Computed values

SevenNet-l3i5+D3(BJ) (machine-learned potential) predicts that monoclinic PbZn₃Se₂Te₂ (Cm, monoclinic) ((010) plane strained biaxially by +1.2%) has an energy relative to the unstrained cell of 1.384 meV/atom and a mean in-plane stress, positive in tension of 0.662 GPa.
SevenNet-0 (machine-learned potential) gives trigonal Li₆In₅Al (P3m1, trigonal) a volume of 19.8 Å³ per atom.
RPBE predicts that orthorhombic BaCaZr₂O₆ (Amm2, orthorhombic) has a theoretical band gap of 3.37 eV.
LDA+U predicts that an ultrathin sheet of FeCl₃ has a theoretical band gap of 1.78 eV.
PET-MAD-S 1.6 (machine-learned potential) predicts that hexagonal HfZrN₂ (P6̄m2, hexagonal) (uniaxially strained by -3% along [0001], zero transverse strain) has an energy relative to the unstrained cell of 17.40 meV/atom and a uniaxial stress, positive in tension of -16.26 GPa.
PBE+D3 predicts that monoclinic CdBiO₂Cl (P2₁/m, monoclinic) (uniaxial [001] strain of -0.5%) has a theoretical smallest direct gap of 3.051 eV.
Experimentally, unstrained SiO2 (phase not stated) has a band gap of 9.0 eV (300 K). TPSS gives monoclinic SiO₂ (Cc, monoclinic) (uniaxially strained by -3.6% along [010], zero transverse strain) a theoretical band gap of 6.31 eV.
DFT (PBEsol) predicts that orthorhombic AlB₃N₂P₂ (Amm2, orthorhombic) has a theoretical band gap of 0.00 eV.